Simulation summary

GeHf$_{2}$O$_{8}$Zr (space group P$\bar{4}$m2, #115) was studied in SevenNet-l3i5 (machine-learned potential), where its volume equals 11.2 Å³ per atom.
Within WC, N$_{2}$WZr (space group R$\bar{3}$m, #166) is found to have a density of states within about 0.2 eV of the Fermi level of 0.455 states/eV per atom.